Computed values

Crystal; System; Method; Remark; Decadic logarithm of the rate of passage over the barrier (s⁻¹ per empty site) starting from gas at 1 Torr and 100 °C; Decadic logarithm of the rate of passage over the barrier (s⁻¹ per empty site) starting from gas at 1 Torr and 200 °C; Decadic logarithm of the rate of passage over the barrier (s⁻¹ per empty site) starting from gas at 1 Torr and 300 °C; Decadic logarithm of the rate of passage over the barrier (s⁻¹ per empty site) starting from gas at 1 Torr and 400 °C; log_10 k(100 °C) for barrier crossing by the adsorbed reactant (k in s⁻¹); log_10 k(200 °C) for barrier crossing by the adsorbed reactant (k in s⁻¹)
α-cristobalite SiO2(101) with a single-silanol surface concentration of 4.9 × 10¹⁴ cm⁻²; "reaction O-SiH2I* + N2O → O-SiHI(OH)* + N2 (oxidant's insertion; following O-H* + SiH2I2 → O-SiH2I* + HI; the grafted Si is bonded to one O of the surface), 1.63 nm² surface cell"; transition-state theory on rev-vdW-DF2//r²SCAN+rVV10; not checked against measurements; -16.1; -12.0; -9.3; -7.3; -9.9; -5.2